First-principles data

HfTiSi in No. 157, Vac_Si⁰ (next to 6 Hf and 3 Ti), periodic cell with 27 atoms
functional: DFT (r2SCAN)
average nearest-neighbor outward relaxation at the defect site: 0.015 Å
maximum host-atom displacement: 0.070 Å